Calculated properties

Calculations on PdCo2RuGe2 (space group P-6m2) with PBE yield a DOS near E_F (about ±0.2 eV) of 1.140 states/eV per atom, a degree of spin polarisation around E_F of -40.77 % and a largest single-site spin moment (m_max) of 0.946 μ_B.